According to WC, HfTiV2O8 (Immm) (remark: doubtful: it includes the strain energy of another functional's geometry) has a formation energy of -2.93 eV/atom.
When Al2Cu (I4/mcm) is measured, the formation enthalpy is -9.75 kcal/mol (298 K). According to PET-MAD-S 1.6 (machine-learned potential), Al2Cu (C2/m) has a formation energy of -0.10 eV/atom.
According to DFT-PBE, BaSrHf2O6 (I-42m) has a formation energy of -3.38 eV/atom.
According to DFT-PBE, Cr2MoO9 (Cmmm) has a formation energy of -1.51 eV/atom.
At the DFT-PBEsol level, MgAgAs-type GePtTi shows a formation energy of -0.90 eV/atom.
According to SCAN, As5In6P (Pm) (remark: doubtful: it includes the strain energy of another functional's geometry) has a formation energy of -0.33 eV/atom.
At the DFT-PBE level, scandium orthotantalate (ScTaO4) (I4_1md) (remark: doubtful: it includes the strain energy of another functional's geometry) shows a formation energy of -3.22 eV/atom.
At the MACE-MPA-0 (machine-learned potential) level, a 2D sheet of 1T-tantalum disulphide (1 ML) (remark: doubtful: it includes the strain energy of another functional's geometry) shows a formation energy of -1.03 eV/atom.
At the DFT (LDA) level, CN2Ti3 (P-3m1) (remark: doubtful: it includes the strain energy of another functional's geometry) shows a formation energy of -1.76 eV/atom.
According to PET-OMat-S (machine-learned potential), CoMn (R-3m) has a formation energy of 0.06 eV/atom.
According to DFT-PBEsol, NiAs-type CuSn (P6_3/mmc) has a formation energy of -0.07 eV/atom.
At the DFT-r2SCAN level, GeSiW (Pmmn) (remark: doubtful: it includes the strain energy of another functional's geometry) shows a formation energy of -0.07 eV/atom.
According to DFT-PBE, HfN4Si2 (Pm) (remark: doubtful: it includes the strain energy of another functional's geometry) has a formation energy of -1.17 eV/atom.
According to PET-MAD-S 1.6 (machine-learned potential), a 2D sheet of GeS2SeSnTe has a formation energy of -0.22 eV/atom.
At the DFT-PBE level, AsGaInSb (R3m) shows a formation energy of -0.13 eV/atom.
According to DFT (LDA), NiPt4Y (Cmmm) has a formation energy of -0.66 eV/atom.